Calculated properties

Q: What does PET-OMat-S (machine-learned potential) give for RhRb3O4 (I4/mmm) (-3% strain applied along the [100] axis)?
A: The total energy per atom referenced to zero strain is 3.671 meV atom⁻¹ and the uniaxial tensile stress (negative in compression) is -1.874 GPa.